Simulation summary

| compound | space group | system | method | remark | ∂E^f/∂ε<sub>biax</sub>, (001) plane, tensile ε > 0, q = -1, E<sub>F</sub> = VBM [meV/%] | formation energy strain slope, uniaxial tension ∥ [100], q = -1, E<sub>F</sub> − E<sub>VBM</sub> = 0 [meV/%] |
|---|---|---|---|---|---|---|
| InGaZnO4 | P2/m | Co on Ga's site, with its cations ordered, in its lowest form at each charge | DFT (r2SCAN) | the supercell may bias an open shell's anisotropy; not checked against measurements | -87 | -8 |